Computed values

| Crystal | System | Method | Remark | Result |
|---|---|---|---|---|
| one N atom replacing one O atom in a-InGaZnO4 at a reduced density of 5.24 g/cm³ | at an O site originally bonded to Ga at 1.82 Å, In at 2.15 Å, In at 2.19 Å | DFT-HSE06 | a learned potential made the glass; not checked against measurements, and a related check on crystals missed; a single hole may be bound too weakly; one site in one model | effective correlation energy U 0.99 eV |
| O vacancy near the amorphous ZrO2/amorphous Al2O3 interface | 4.2 Å into the amorphous ZrO2 from interface 1, at a site bonded to 3 Zr | DFT-r2SCAN | one site in one model; a nearby site is lower; a lower state of another sort isn't counted; a lower structure may be missing; the same calculation in HSE06 missed its lab check | effective electron correlation energy, U_eff, of the defect in charge state +1 0.26 eV |
| self-trapped holes (a peroxide at charge +2) in amorphous In-Ga-Zn oxide (In:Ga:Zn = 2:1:2) | on atoms within a few Å of an O site at the top of the valence band, originally bonded to In at 2.02 Å, In at 2.08 Å, Zn at 2.14 Å | DFT-r2SCAN | a learned potential made the glass; not checked against measurements, and a related check on crystals missed; a single hole may be bound too weakly; one site in one model; includes a lasting rearrangement of the glass; the holes would rather be in the valence band | effective correlation energy U 0.09 eV |
| an interstitial O2 molecule in amorphous Ga-Zn oxide (Ga:Zn = 5:1) | at a site beside a void where it rests at charge 0 as a triplet O2 molecule, with O bonded to no metal, and O bonded to no metal | DD-PBE0 | a learned potential made the glass; not checked against measurements, and a related check on crystals missed; one site in one model | effective correlation energy U 0.49 eV |
| hydrogen at an interstitial site near the interface of nitrided SiO2 with the polar basal faces of 4H-SiC | 1.0 Å into the 4H-SiC from interface 1, the Si face, (0001), of 4H-SiC against nitrided SiO2, bonded to 1 C + 1 Si at charge +1, bonded to 2 Si at charge -1 | DFT-r2SCAN | one site in one model; its depth differs with its charge; the same calculation in HSE06 missed its lab check | effective electron correlation energy, U_eff, of the defect in charge state 0 -0.39 eV |
| molecular O2 trapped interstitially in an amorphous In/Ga/Zn oxide, In:Ga:Zn = 3:2:1 | at a site beside a void where it rests at charge 0 as a triplet O2 molecule, with O bonded to no metal, and O bonded to In at 2.39 Å | HISS | a learned potential made the glass; not checked against measurements, and a related check on crystals missed; one site in one model | effective correlation energy U 0.37 eV |
| V_N near the SiO2/GaN(1-100) interface | 1.8 Å into the GaN from interface 2, at a site bonded to 4 Ga | TASK | one site in one model; the defect moves or rebonds away from this site; the same calculation in HSE06 missed its lab check | effective electron correlation energy, U_eff, of the defect in charge state 0 -1.18 eV |
| interstitial H near the interface of SiO2 on Si(001) (model 2) | 1.9 Å into the Si from interface 2, bonded to 2 Si at charge +1, bonded to 1 Si at charge -1 | DFT-HSE06 | one site in one model; this method missed its lab check | effective electron correlation energy, U_eff, of the defect in charge state 0 0.21 eV |
| interstitial O in non-crystalline Ga-Zn oxide of metal ratio Ga:Zn = 1:5 | at a site where it rests at charge 0 as a peroxide ion, with O bonded to Ga at 1.94 Å, Zn at 2.05 Å, Zn at 2.23 Å, and O bonded to Zn at 1.97 Å, Zn at 2.14 Å | DFT-r2SCAN | a learned potential made the glass; not checked against measurements, and a related check on crystals missed; a single hole may be bound too weakly; one site in one model; a lower form of another sort isn't counted | effective correlation energy U -0.38 eV |
| O vacancy near the amorphous Al2O3/amorphous InGaZn4O7 interface | 1.4 Å into the amorphous InGaZn4O7 from interface 2, at a site bonded to 2 In + 2 Zn | TASK | one site in one model; not converged with the cell's size; a lower structure may be missing; the same calculation in HSE06 missed its lab check | effective electron correlation energy, U_eff, of the defect in charge state +1 -0.58 eV |
| O interstitial in amorphous In-Ga-Zn-O (In:Ga:Zn = 5:1:3) | at a site where it rests at charge 0 as a peroxide ion, with O bonded to In at 2.17 Å, In at 2.21 Å, and O bonded to Zn at 2.00 Å, Zn at 2.07 Å, Zn at 2.19 Å | HISS | a learned potential made the glass; not checked against measurements, and a related check on crystals missed; a single hole may be bound too weakly; one site in one model | effective correlation energy U -0.26 eV |
| substitutional N on the O site in amorphous In-Ga-O (In:Ga = 2:1) | at an O site originally bonded to Ga at 1.85 Å, Ga at 1.87 Å, In at 2.30 Å | DD-PBE0 | a learned potential made the glass; not checked against measurements, and a related check on crystals missed; a single hole may be bound too weakly; one site in one model; may include the glass's own relaxation | effective correlation energy U 0.45 eV |